{"formula": "gaseous AlMeF2", "case": "name: difluoro(methyl)aluminium", "xc": "G0W0@ωB97X-D3(BJ)//ωB97X-D3(BJ)", "remark": "not checked against measurements", "binding energy of occupied level 2, counted from the highest, with levels of like energy grouped [eV]": 14.6, "binding energy of occupied level 3, counted from the highest, with levels of like energy grouped [eV]": 14.9, "binding energy of occupied level 4, counted from the highest, with levels of like energy grouped [eV]": 15.0, "binding energy of occupied level 5, counted from the highest, with levels of like energy grouped [eV]": 15.5, "binding energy of occupied level 6, counted from the highest, with levels of like energy grouped [eV]": 16.2, "binding energy of occupied level 7, counted from the highest, with levels of like energy grouped [eV]": 17.2}
{"formula": "gaseous ZnMe(CF3)", "case": "name: methyl(trifluoromethyl)zinc", "xc": "G0W0@ωB97X-D3(BJ)//ωB97X-D3(BJ)", "remark": "not checked against measurements", "binding energy of occupied level 2, counted from the highest, with levels of like energy grouped [eV]": 12.2, "binding energy of occupied level 3, counted from the highest, with levels of like energy grouped [eV]": 14.2, "binding energy of occupied level 4, counted from the highest, with levels of like energy grouped [eV]": 14.6, "binding energy of occupied level 5, counted from the highest, with levels of like energy grouped [eV]": 15.1, "binding energy of occupied level 6, counted from the highest, with levels of like energy grouped [eV]": 16.2, "binding energy of occupied level 7, counted from the highest, with levels of like energy grouped [eV]": 17.3}